First-principles data

## an O vacancy with added N near the interface of SiO2 on Si(001) (model 3), 5.6 Å into the amorphous SiO2 from interface 1
HISS results
remark: one site in one model; not checked against measurements
ΔE_rxn for passivation (ref. molecular N2, EF at Si midgap, neg. = exothermic): -1.68 eV
reaction energy for passivation by NH3 with release of 3/2 H2 (EF at Si mid-gap, negative = exothermic): -0.45 eV

## the gas-phase protolysis Al(CH3CH(CH3)O)(CH3)(NH2) + NH3 → Al(CH3CH(CH3)O)(NH2)2 + CH4
transition-state theory with Eckart tunneling on CCSD(T)//ωB97X-D3(BJ) results
remark: the same calculation in ωB97M-V missed its lab check on rates
log10(k∞/cm³ molecule⁻¹ s⁻¹) at 100 °C: -19.5
log10(k∞/cm³ molecule⁻¹ s⁻¹) at 200 °C: -18.3
log10(k∞/cm³ molecule⁻¹ s⁻¹) at 300 °C: -17.4
log10(k∞/cm³ molecule⁻¹ s⁻¹) at 400 °C: -16.7

## α-In2Se3-type GaInS2Se monolayer, atomic planes S/Ga/Se/In/S from bottom to top, polar form with its fourfold metal at the bottom, uniform polarization reversal at fixed lattice, starting from fourfold metal below and sixfold above, s = path length over all atoms
r2SCAN+rVV10 results
remark: not checked against measurements
ΔV at s = 2.3 Å (vacuum above minus vacuum below): -0.45 V
ΔV at s = 2.65 Å (vacuum above minus vacuum below): 0.07 V
ΔV at s = 2.99 Å (vacuum above minus vacuum below): 0.60 V
ΔV at s = 3.34 Å (vacuum above minus vacuum below): 0.96 V
ΔV at s = 3.67 Å (vacuum above minus vacuum below): 1.14 V
ΔV at s = 4.02 Å (vacuum above minus vacuum below): 1.23 V

## freestanding (101)-oriented Hf0.5Zr0.5O2 thin film 8 cation layers thick, cut from the ferroelectric orthorhombic Pca2_1 phase, c-axis polarization, plane-by-plane Hf/Zr alternation, top and bottom each with 1 × (2 Cl in place of one O) per 37 Å² cell
r2SCAN+rVV10 results
remark: not checked against measurements; it may have no barrier to the lower form; only metastable; the k-mesh can miss a band edge
ionization potential of the positively poled surface: 6.57 eV
IP on the negative side of the polarization: 8.36 eV
electron affinity χ of the positively poled surface: 3.77 eV
EA (negative polar face): 5.56 eV
computed Eg (counting any surface states): 2.80 eV

## (001)-oriented anatase TiO2 after surface hydroxylation (4.7 × 10¹⁴ terminal OH groups/cm²), Ti atom (in C2H8NOTi; bonded to O and N, and to 2 O of the surface) of the adsorbed product of the step (O)2Ti(NMe2)2* + H2O → (O)2Ti(NMe2)(OH)* + HNMe2 (earlier: Ti(NMe2)4 binds at O-H and loses NMe2 as HNMe2, then the grafted group loses NMe2 as HNMe2 to another O-H), adsorption density 0.78 nm⁻²
PBEsol ΔSCF on r2SCAN+rVV10 geometries results
remark: its lab check passed, but had no case like this; the real surface's full reconstruction is left out; one NMe2 had taken a further hydrogen beforehand, which the equation doesn't show; the product may have lower forms; less sure, as electrons probably drifted into a level that the hole pulls down; less sure for a transition metal in a compound
Ti 2p3/2 binding energy shift relative to the substrate peak: -0.17 eV

## clean tantalum (110) surface, ordered monolayer of the amine C10H6F17N (R-NH2 → RNH2*, R = 1H,1H,2H,2H-perfluorodecyl)
BEEF-vdW on rev-vdW-DF2 geometries results
remark: not checked against measurements; a small difference, which magnifies errors
reaction energy per additional molecule as coverage goes from 2.61 to 3.26 nm⁻² (negative if favourable): -1.5 eV
reaction energy per additional molecule as coverage goes from 3.26 to 3.72 nm⁻² (negative if favourable): -1.6 eV

## aqueous-phase reaction of two molecules of HF with the low-k SiCOH model cluster Si(OH)2F–CH3 that breaks the Si–C bond, 3 extra explicit H2O, [preassociated etchant] = 1 M, associative mechanism
B3LYP-D4/C-PCM results
remark: this method missed its lab check; B3LYP-D4 and ωB97M-V disagree, so the saddle may be misplaced
free energy difference at 25 °C between the two points that fix the ωB97M-V barrier (upper minus lower): 174.0 kJ/mol

## amorphous ternary oxide containing gallium and zinc in a mole ratio of 1 to 1, Zn atom (bonded to 3 O and 1 H; to 4 O without the defect; 1.90 Å from the defect) at an O vacancy holding one H (charge +1; as H on metal; the missing O was bonded to 1 Ga and 2 Zn; nearest metals Ga at 1.7 Å, Zn at 2.0 Å, Zn at 2.2 Å, Zn at 2.9 Å and Zn at 3.8 Å)
HSE06 on r2SCAN geometries results
remark: such values missed their lab check; a learned potential made the glass
⁶⁷Zn C_Q: -28.6 MHz

## aqueous-phase H2O2 oxidation of the Si(SiH3)F2-SiH3 cluster model of Si at its Si-Si bond, oxidation in a single concerted step, etchant 1 M, no additional explicit water
DLPNO-CCSD(T)/CBS//B3LYP-D4 plus ωB97M-V/SMD solvation results
remark: this method missed its lab check; a closed shell was kept, though an open one is lower
Gibbs energy of the transition state relative to the separated reactants (2 Si-O bonds form, Si-Si breaks, O-O breaks and H transfer, 25 °C): 115.6 kJ/mol

## bond-breaking step CH3CH2OH* → CH2CH2OH* + hydrogen adatom on ruthenium (0001) with a preadsorbed CH2CHCHCH2 density of 2.0 nm⁻², A = 1.02 nm²
optB88-vdW//rev-vdW-DF2 results
remark: the same calculation in rev-vdW-DF2 missed its lab check on clean surfaces' barriers; it binds differently on the clean surface
TS energy shift, covered minus clean surface, gas-referenced: 0.32 eV

## TiAl3 in I4/mmm, tetragonal, V_Ti–Ar complex, Ar coordinated by 12 Al
PBEsol on rescaled r2SCAN geometries results
remark: not checked against measurements; the lowest interstitial has a host atom off its site, which may take a high barrier to reach; in the undisturbed crystal it would dissolve less, bind to vacancies much more strongly and perhaps move faster
interstitial Ar–vacancy binding energy without zero-point correction (positive = attractive): 3.70 eV
trapping energy of interstitial argon at the vacancy (positive if trapping is favourable, including r2SCAN zero-point energy): 3.69 eV

## gaseous Cr(CO)5(NH3), name: amminepentacarbonylchromium
ωB97M-V//ωB97X-D3(BJ) results
remark: not checked against measurements
vertical electron affinity EA_v: 0.25 eV
adiabatic electron affinity EA_ad (anion fragments into a weakly bound complex): 0.92 eV
anion vertical detachment energy (anion consists of loosely bound fragments): 2.32 eV

## alpha-Al2O3 in R-3c, Au on Al's site, charge 0, spin 1, about C3 symmetry, nucleus: Al with 6 O at 1.82 to 1.99 Å, 3.25 Å from the atom with the most spin, mean of 3 alike
PBEsol on HSE06 geometries results
²⁷Al CQ: -3.30 MHz
N↑ − N↓ in the atom's Voronoi cell: 0.001 electrons

## gas-phase protolysis SiH(N(CH3)2)3 + PH3 → CH3N(CH3)SiH(PH2)N(CH3)CH3 + HN(CH3)2
transition-state theory with Eckart tunneling on PBE0-D3(BJ)//ωB97X-D3(BJ) results
remark: the same calculation in ωB97M-V missed its lab check on rates
log10(k∞/cm³ molecule⁻¹ s⁻¹) at 100 °C: -32.4
log10(k∞/cm³ molecule⁻¹ s⁻¹) at 200 °C: -28.5
log10(k∞/cm³ molecule⁻¹ s⁻¹) at 300 °C: -25.9
log10(k∞/cm³ molecule⁻¹ s⁻¹) at 400 °C: -24.0

## short-circuited ZrB2(0001)/Pca2_1-ZrO2(001)/ZrB2(0001) heterostructure with each electrode terminated by its Zr plane, thickness 8 cation planes, AlB2-structured ZrB2 strained in plane to the ferroelectric, atomically sharp interfaces, monodomain, polarization with respect to the cubic fluorite phase
HSE06 band edges on the r2SCAN+rVV10 line-up results
remark: this method missed its lab check; the film became distorted at an interface
electron Schottky barrier height with polarization pointing away from the interface: 1.27 eV
electron Schottky barrier height with polarization pointing toward the interface: 0.87 eV
hole Schottky barrier height with polarization pointing away from the interface: 4.24 eV
hole Schottky barrier height with polarization pointing toward the interface: 4.65 eV

## WC in P-6m2, hexagonal, Zr dissolved, Δμi ≤ 0 and vacancy E_f ≥ 0 as the only bounds on the rich limits, no limits from other compounds
optB86b-vdW on r2SCAN geometries results
remark: the same calculation in r2SCAN missed its lab check; may not be converged with the cell's size; this route is in doubt
equilibrium activation energy Q for diffusion via W vacancies in the W-rich limit, measured from its lowest-energy site: 9.82 eV
Q (V_W mechanism, equilibrium, C-rich, from the most stable site): 9.33 eV

## TaI2 adsorbed on Al-terminated Al3Ta(110) with 17.2 × 10¹⁴ atoms/cm² of predeposited Al, A = 1.4 nm²
rev-vdW-DF2 results
remark: the surface itself rearranges; an adsorbed state may be short-lived
shortest Ta–Al bond length between adsorbate and surface: 2.67 Å
shortest I–Al bond length between adsorbate and surface: 2.70 Å
r_max(Ta–I), adsorbate-internal bonds: 3.04 Å

## o-HfO2 in Pca21, orthorhombic, Sr_Hf-H_i complex, lowest-energy configuration for each charge state
r²SCAN results
remark: not checked against measurements
charge-state transition level (3-/-) referenced to the VBM: 3.29 eV
pressure derivative of the (-1/-3) level position above the valence-band maximum: 8 meV/GPa
pressure coefficient of EC − ε(-1/-3): 3 meV/GPa

## amorphous ternary oxide containing indium and zinc in a mole ratio of 1 to 5, Zn atom (bonded to 4 O at 1.94 to 2.01 Å) (the higher in coupling of 2 such), quenched, defect-free, sample ID 6
HSE06 on r2SCAN geometries results
remark: such values missed their lab check; a learned potential made the glass; the sign means little, as η is near 1
⁶⁷Zn C_Q: 19.2 MHz

## V_O with added F near the a-ZrO2/a-Al2O3 interface, 1.8 Å into the a-ZrO2 from interface 1
HISS results
remark: one site in one model; a lower structure may be missing; not checked against measurements
ΔE of the passivation reaction with F2 molecules as reference, EF = midgap of a-ZrO2 (ΔE < 0 exothermic): -3.75 eV
reaction energy for passivating the defect with HF and liberating 1/2 H2, Fermi level at the middle of the amorphous ZrO2 band gap (exothermic negative): -0.71 eV

## rupture of the Zr–N bond of ZrF3-NHZr(OH)3 (a molecular model of the oxidised surface of zirconium nitride) by the OH⁻ anion in water, microsolvated by 3 additional H2O, c(etchant) = 1 mol/L, bond hydrolysis
ωB97M-V/SMD//B3LYP-D4 results
remark: this method missed its lab check; includes the metal's uptake of water; the metal may hold too few waters; forms with a further bridge, which can be much lower, were left out
Gibbs energy change ΔG for forming the prereaction complex from the separated reactants at 25 °C: -229.8 kJ/mol

## (101) face of alpha-cristobalite SiO2 carrying 4.9 hydroxyls per square nanometre as single silanols, C atom (in C2H6O2Sb; bonded to 2 H, O and C) of the adsorbed product of the step O-Sb(OEt)2* + H2O → O-Sb(OH)(OEt)* + EtOH (earlier: Sb(OEt)3 binds at O-H and loses OEt as EtOH), adsorption density 0.61 nm⁻²
r2SCAN ΔSCF on r2SCAN+rVV10 geometries results
remark: not checked against measurements; the product may have lower forms; less sure, as electrons probably drifted into a level that the hole pulls down
core-level C 1s binding-energy shift (relative to C bonded to 2 H, O and C in gaseous Sb(OEt)3): 0.53 eV
final-state (screening) part of the C 1s shift (relative to C bonded to 2 H, O and C in gaseous Sb(OEt)3): -0.43 eV

## the gas-phase ligand exchange SiHCl3 + In(CH3)3 → SiHCl2CH3 + In(CH3)2Cl
ωB97X-D3(BJ) results
entropy of activation at 298 K with respect to the free reactants (singlet channel, 1 bar standard state): -197.2 J/(mol K)
zero-point vibrational energy contribution to the enthalpy of activation from separated reactants along the singlet path: 7.7 kJ/mol

## Ti5Si3 in P63/mcm, hexagonal, La_Si
r²SCAN results
magnetic moment on the La atom: 0.03 μ_B
relaxation volume: 14.2 Å^3
shortest lanthanum-titanium distance: 2.52 Å
shortest lanthanum-silicon distance: 3.12 Å